DFT results

Q: What does DD-PBE0 give for the N_O defect in a-In-Ga-Zn-O with a cation ratio of In:Ga:Zn = 5:1:3 (fourfold-coordinated O site, originally 1.92 Å from Ga, 2.14 Å from Zn, 2.26 and 2.28 Å from two In) (remark: a learned potential made the glass; not checked against measurements, and a related check on crystals missed; a single hole may be bound too weakly; one site in one model)?
A: The correlation energy U is -1.10 eV.